DFT results

At the DFT (r2SCAN) level, the antipolar Pbca phase of ZrO2 with Gd substituted on 12.5% of the cation sites and 3.12% of the O sites vacant for charge compensation (on a (001) polar-phase template at -2% epitaxial strain, in its own energetically favored orientation, one Zr28Gd4O62 quasirandom configuration) (remark: not checked against measurements) shows an E_rel (reference: monoclinic film) of -14.8 meV per formula unit.